tetragonal AsLaO4 (I41/amd, tetragonal), biaxial ε∥ = -3%, (001) plane | HSE06 hybrid DFT | out-of-plane strain ε⊥ for the (001) orientation: 2.280 %
SrCu2SiS4 (P-42c), at 4.5 GPa | HSE06 hybrid DFT | ΔV/V: -6.329 %